Compound & Space group & Theory & Result \\
\hline
Sr3PbO4 & Fmm2 & hybrid DFT (HSE06) & calculated least direct gap 3.43 eV; calculated band gap with spin-orbit coupling 2.70 eV \\
In$_5$CdS$_8$ & F-43m, no. 216 & r2SCAN+rVV10 & density 4.79 g/cm³; energy above competing phases 37 meV/atom; cohesive energy 3.55 eV/atom; states at Fermi level 0.21 per eV per atom \\